DFT results

- otherwise hydrogen-saturated 2×1 silicon (001) surface, band of the rock of SiH3 bonded to Ge (2 modes per cell) at the reacting site after the step SiH3CH3(g) → SiH3* + CH3* (at neighbouring atoms of two dimers in one row (bare Ge and bare Ge)), cell covering 2.4 square nanometres: rev-vdW-DF2 (remark: not checked against measurements; the product may have lower forms) infrared intensity (per cell, field normal to the surface) 0.8 km/mol
- α-cristobalite SiO$_2$(101) at a coverage of 4.9 NH$_2$ nm⁻², band of the antisymmetric deformation of CH3 bonded to N (mixed with the antisymmetric deformation of CH3 bonded to C; 6 modes per cell) at the reacting site after the step N-H* + Hf(NEtMe)4 → N-Hf(NEtMe)3* + HNEtMe, cell covering 1.6 square nanometres: r²SCAN+rVV10 (remark: not checked against measurements; one of several forms of this termination; the product may have lower forms) infrared intensity (per cell, field normal to the surface) 6.7 km/mol
- β-Si3N4(0001) with 6.0 NH2 and 6.0 NH per nm², band of the scissor of NH2 bonded to Hf and Si (one mode per cell) at the reacting site after the step N-H* + Hf(NEtMe)4 → N-Hf(NEtMe)3* + HNEtMe, 1.5 nm² cell: DFT-PBEsol (remark: not checked against measurements; the product may have lower forms; rough, from few k-points) infrared intensity (per cell, summed over both in-plane directions) 38 km/mol
- OH-covered monoclinic HfO$_2$($\bar{1}$11) (2.3 terminal OH nm⁻², 2.3 bridging OH nm⁻²), band of the rock of CH3 bonded to C (mixed with the twist of CH2 bonded to C and S; C-C stretch of CH3 bonded to C; the higher in wavenumber of 2 such; 2 modes per cell) at the reacting site after the step OH* + EtSH → SEt* + H2O, cell covering 1.3 square nanometres: DFT-PBEsol (remark: not checked against measurements; the product may have lower forms; rough, from few k-points) infrared intensity (per cell, summed over both in-plane directions) 1.6 km/mol
- hydroxylated α-Al2O3(0001), with 15.3 bridging OH per nm², band of the O-H stretch of weakly hydrogen-bonded OH bonded to two Al (the higher in wavenumber of 2 such; 2 modes per cell) at the reacting site after the step O-H* + MoOCl4 → O-MoOCl3* + HCl, 1.4 nm² cell: DFT-PBEsol (remark: not checked against measurements; the product may have lower forms; rough, from few k-points) infrared intensity (per cell, summed over both in-plane directions) 700 km/mol
- dimerized 2×1 (100) surface of Si$_{0.5}$Ge$_{0.5}$ with one hydrogen atom chemisorbed on each dimer atom, band of the bend of SiH bonded to two Ge and Si (4 modes per cell) at the reacting site before the step Si-H* + Hf(NMe2)4 → Si-Hf(NMe2)3* + HNMe2, cell covering 1.2 square nanometres: rev-vdW-DF2 (remark: not checked against measurements; one random arrangement of the alloy) infrared intensity (per cell, field normal to the surface) 0.4 km/mol